DFT results

surface reaction Ti(CH3)Cl3* + AlH2* → Ti(CH3)Cl2* + AlH2Cl* on the Al-terminated γ-TiAl(110) surface
functional: optB88-vdW//rev-vdW-DF2
remark: the same calculation in rev-vdW-DF2 missed its lab check
transition-state energy relative to the separately adsorbed reactants: 0.39 eV